When NaWSi2 (P21/c) is calculated with r2SCAN meta-GGA, the net spin moment is 0.00 μB per atom.
We ran r2SCAN meta-GGA on W3Ge2 (C2/m) and found that its mass density is 12.26 g/cm3, its energy above the convex hull of competing phases is 105 meV atom⁻¹, its cohesive energy of the solid is 6.23 eV/atom and its density of states at the Fermi level is 0.36 per eV per atom.
We ran r2SCAN meta-GGA on Ba3Sn3N4 (C2/m) and found that its mean atomic volume is 23.8 Å³/atom.
When Sc3GdO6 (Pnma) is calculated with r2SCAN meta-GGA, the enthalpy of formation is -3.78 eV/atom.
We ran r2SCAN meta-GGA on Zr2Nb6Mn9Si2 (P-6m2) (remark: the magnetic order is undecided) and found that its largest atom-resolved magnetic moment is 2.95 μ_B, its saturation magnetization is 0.10 T and its magnitude of the spin polarization at the Fermi level is 0.00 %.
We ran r2SCAN meta-GGA on Cr5Ta4B8 (I4/m) and found that its bulk elastic modulus is 260 GPa.
We ran HSE06 hybrid DFT on CsLiSn2 (Fd-3m) and found that its calculated E_gap is 0.73 eV.
When NbGa2O5 (P-1) is calculated with HSE06 hybrid DFT (remark: the magnetic order is undecided), the largest atom-resolved magnetic moment is 0.18 μ_B and the saturation magnetization is 0.03 T.
When CrTiSi2 (Pnma) is calculated with r2SCAN meta-GGA, the enthalpy of formation is -0.48 eV/atom.
When IrMnTi2 (P4/mmm) is calculated with r2SCAN meta-GGA, the mass density is 10.29 g/cm3, the energy above the convex hull of competing phases is 15 meV atom⁻¹, the cohesive energy of the solid is 5.60 eV/atom and the density of states at the Fermi level is 0.16 per eV per atom.
We ran GGA-PBEsol on Mn2B5 (C2/m) and found that its enthalpy of formation is -0.36 eV/atom.
We ran r2SCAN meta-GGA on Sc2IrO5 (R-3m) and found that its mass density is 5.37 g/cm3, its energy above the convex hull of competing phases is 260 meV atom⁻¹, its cohesive energy of the solid is 6.18 eV/atom and its density of states at the Fermi level is 0.23 per eV per atom.